First-principles data

[optB86b-vdW] bilayer of α-In2Se3 (fourfold side down) in AbBcA BcCaB stacking, stacking listed bottom to top, anions in uppercase (remark: not checked against measurements; rough, as the gap is nearly or fully closed; a layer's own planes slip at some shifts, so it may keep its form only by symmetry): potential step ΔV (upper minus lower vacuum) = -1932.5 mV, rigid-layer shear mode frequency = 13.9 cm^-1, rigid-layer LBM frequency = 20.7 cm^-1
[HSE06-D3(BJ) on r2SCAN+rVV10 geometries] a bilayer of α-In2Se3-type Ga2Se3 (fourfold side down) in AbBcA BaAcB stacking, sites lettered from the bottom, anions in capitals (remark: not checked against measurements): potential step ΔV (upper minus lower vacuum) = -2593.1 mV
[rev-vdW-DF2] a bilayer of WSSe (S-W-Se from the bottom) on MoSSe (Se-Mo-S from the bottom) in AbA BaB stacking, sites lettered from the bottom, anions in capitals, strained to a common lattice (remark: not checked against measurements): potential step ΔV (upper minus lower vacuum) = 15.7 mV, rigid-layer shear mode frequency = 17.4 cm^-1, rigid-layer LBM frequency = 32.3 cm^-1
[HSE06-D3(BJ) on r2SCAN+rVV10 geometries] an antiparallel bilayer of PtS2 on H-MoTe2 in AbA BaC stacking, sites lettered from the bottom, anions in capitals, strained to a common lattice (remark: not checked against measurements): potential step ΔV (upper minus lower vacuum) = -176.8 mV
[HSE06-D3(BJ) on r2SCAN+rVV10 geometries] bilayer of H-WSTe (S-W-Te from the bottom) on WSe2 in AbA AcA stacking, anion positions in capital letters, lowest plane first, strained to remove the lattice mismatch (remark: not checked against measurements): potential step ΔV (upper minus lower vacuum) = 1487.4 mV
[rev-vdW-DF2] AbA-BcB-stacked bilayer of Janus MoSSe (Se-Mo-S, bottom to top) on MoSe2, anion positions in capital letters, lowest plane first, strained to remove the lattice mismatch (remark: not checked against measurements): potential step ΔV (upper minus lower vacuum) = -786.9 mV, rigid-layer shear mode frequency = 18.2 cm^-1, rigid-layer LBM frequency = 30.8 cm^-1
[HSE06-D3(BJ) on r2SCAN+rVV10 geometries] bilayer of H-MoSTe (S-Mo-Te from the bottom) on WSe2 in AbA AcA stacking, anion positions in capital letters, lowest plane first, strained to remove the lattice mismatch (remark: not checked against measurements): potential step ΔV (upper minus lower vacuum) = 1547.6 mV
[optB86b-vdW] parallel bilayer of MgCl2 on H-MoTe2 in AbA AbC stacking, anion positions in capital letters, lowest plane first, strained to remove the lattice mismatch (remark: not checked against measurements): potential step ΔV (upper minus lower vacuum) = 108.0 mV
[HSE06-D3(BJ) on r2SCAN+rVV10 geometries] MoSe2/WSe2/WSe2 trilayer with AbA BaB AbA stacking (bottom to top), anion positions in capital letters, lowest plane first, strained to remove the lattice mismatch (remark: not checked against measurements): potential step ΔV (upper minus lower vacuum) = 28.2 mV, out-of-plane 2D polarization (positive upward) = 0.250 pC/m
[optB86b-vdW] an antiparallel bilayer of CdBr2 on InSe midway between AbbA BaC and AbbA CbA stacking, sites lettered from the bottom, anions in capitals, strained to a common lattice (remark: not checked against measurements): potential step ΔV (upper minus lower vacuum) = 59.2 mV
[HSE06-D3(BJ) on r2SCAN+rVV10 geometries] a 3-layer stack of WS2 in AbA CaC AbA stacking, sites lettered from the bottom, anions in capitals (remark: not checked against measurements): potential step ΔV (upper minus lower vacuum) = 0.0 mV, out-of-plane 2D polarization (positive upward) = 0.000 pC/m
[rev-vdW-DF2] an antiparallel bilayer of CdI2-type CaCl2 on InSe in AbbA AcB stacking, sites lettered from the bottom, anions in capitals, strained to a common lattice (remark: not checked against measurements): potential step ΔV (upper minus lower vacuum) = 72.7 mV
[HSE06-D3(BJ) on r2SCAN+rVV10 geometries] 4-layer stack of InSe in AbbA CaaC AccA CbbC stacking, stacking listed bottom to top, anions in uppercase (remark: not checked against measurements): potential step ΔV (upper minus lower vacuum) = 0.0 mV, out-of-plane 2D polarization (positive upward) = 0.000 pC/m
[rev-vdW-DF2] two-layer SnSe2 with antiparallel alignment and atomic planes ordered AbC AcB from bottom to top, biaxial strain ε = +2%, site order: bottom to top, uppercase = anion (remark: not checked against measurements): potential step ΔV (upper minus lower vacuum) = 38.4 mV, rigid-layer shear mode frequency = 20.2 cm^-1, rigid-layer LBM frequency = 28.3 cm^-1, ΔV (electrostatic potential averaged over atomic sites, top layer − bottom layer) = 43.1 mV
[rev-vdW-DF2] bilayer of H-MoSTe (S-Mo-Te from the bottom) on MoSe2 in AbA AcA stacking, anion positions in capital letters, lowest plane first, strained to remove the lattice mismatch (remark: not checked against measurements): potential step ΔV (upper minus lower vacuum) = 1384.6 mV
[HSE06-D3(BJ) on r2SCAN+rVV10 geometries] bilayer 3R-WSe2 with stacking sequence AbA-BcB from bottom to top, P_⊥ = 0.5 GPa, sites bottom → top, anions uppercase (remark: not checked against measurements): potential step ΔV (upper minus lower vacuum) = -51.4 mV
[rev-vdW-DF2] a parallel bilayer of SnS2 on H-MoTe2 midway between AbA BcA and AbA CaB stacking, sites lettered from the bottom, anions in capitals, strained to a common lattice (remark: not checked against measurements; rough, as the gap is nearly or fully closed): potential step ΔV (upper minus lower vacuum) = -207.4 mV
[optB86b-vdW] bilayer of WSSe (Se-W-S from the bottom) on WSe2 in AbA AcA stacking, anion positions in capital letters, lowest plane first, strained to remove the lattice mismatch (remark: not checked against measurements): potential step ΔV (upper minus lower vacuum) = -713.8 mV
[HSE06-D3(BJ) on r2SCAN+rVV10 geometries] a parallel bilayer of PtSe2 on GaSe in AbbA BcA stacking, sites lettered from the bottom, anions in capitals, strained to a common lattice (remark: not checked against measurements): potential step ΔV (upper minus lower vacuum) = -173.4 mV
[HSE06-D3(BJ) on r2SCAN+rVV10 geometries] stack of α-In2Se3-type In2S3 (fourfold side up), α-In2Se3-type In2S3 (fourfold side down) and α-In2Se3-type In2S3 (fourfold side down) (bottom to top) in AcBbA BaAcB AbBcA stacking, stacking listed bottom to top, anions in uppercase (remark: not checked against measurements; rough, as the gap is nearly or fully closed): potential step ΔV (upper minus lower vacuum) = -1762.9 mV, out-of-plane 2D polarization (positive upward) = -15.609 pC/m